First-principles data

compound; symmetry; theory; formation energy [eV per atom]
Ta4 Ti3; P6/mmm, hexagonal; HSE06; 0.16
Sn2Ge3S5; Immm; MS-B86bl; -0.14